Calculated properties

cubic MgHg3Se4 [P-43m, no. 215], on the lattice of MgHg3S4 / GW (G₀W₀@r2SCAN) / calculated band-gap energy 1.05 eV
Ga3Al2N3P2 [R3m], on the lattice of Ga3Al2N3As2 / r²SCAN / softest optical mode frequency at q = 0 (negative if unstable) 70.27 cm⁻¹
triclinic CsTaOBrCl3 [P1, no. 1] / PET-OMAD-S (machine-learned potential) / B_0 12 GPa
tetragonal Ag5Cu3 [P4/mmm, no. 123], -1.5% uniaxial strain along [110] / PET-OMat-S (machine-learned potential) / softest optical mode frequency at q = 0 (negative if unstable) 43.73 cm⁻¹